Calculated properties

At the DFT-PBE level, UTaB4 (space group Cmmm) shows a cell volume per atom of 10.9 Å³/atom.